compound; space group; functional; highest spin moment of any atom [μ_B]
Li4Mn3NiO8; C2/m; PBE+U; 3.860